{"formula": "bare Ir(111)", "case": "C atom (in C7H9Ru; bonded to H, 2 C and Ru; one of 4 alike) of the adsorbed product of the step Ru(EtCp)2 → Ru(EtCp)* + EtCp*, coverage 0.98 per nm²", "xc": "PBEsol ΔSCF on r²SCAN+rVV10 geometries", "remark": "not checked against measurements; the product may have lower forms", "core-level C 1s binding-energy shift (relative to C bonded to H, 2 C and Ru in gaseous Ru(EtCp)2, the lower in binding energy of 2 such, after adding the adsorbate-free surface's work function) [eV]": 0.21}
{"formula": "(101) face of alpha-cristobalite SiO2 carrying 4.9 hydroxyls per square nanometre as single silanols", "case": "C atom (in C9H24N3Zr; bonded to 3 H and N; 3.3 Å above the adsorbate-free surface's top heavy atom) of the adsorbed product of the step O-H* + Zr(NEtMe)4 → O-Zr(NEtMe)3* + HNEtMe, coverage 0.61 per nm²", "xc": "HSE06 ΔSCF on r²SCAN+rVV10 geometries", "remark": "not checked against measurements; the product may have lower forms", "core-level C 1s binding-energy shift (relative to C bonded to 3 H and N in gaseous Zr(NEtMe)4, a mean over 4 such atoms) [eV]": 0.28}
{"formula": "hydroxylated m-HfO2(-111) with terminal and bridging OH coverages of 2.3 and 2.3 nm⁻²", "case": "C atom (bonded to 3 H and C; one of 2 alike) of intact adsorbed HNEt2, coverage 0.76 per nm²", "xc": "PBEsol ΔSCF on r²SCAN+rVV10 geometries", "remark": "not checked against measurements", "core-level C 1s binding-energy shift (relative to C bonded to 3 H and C in gaseous HNEt2) [eV]": -0.93}
{"formula": "fluorinated bixbyite In2O3(111) at a bridging F coverage of 3.4 nm⁻²", "case": "C atom (in C5H7O2; bonded to 3 H and C; one of 2 alike) of reacted acetylacetone (enol) (split into C5H7O2 (on In) and H (on O)), coverage 0.56 per nm²", "xc": "PBEsol ΔSCF on r²SCAN+rVV10 geometries", "remark": "not checked against measurements; other products may be lower", "core-level C 1s binding-energy shift (relative to C bonded to 3 H and C in gaseous Hacac, a mean over 2 such atoms) [eV]": -0.86}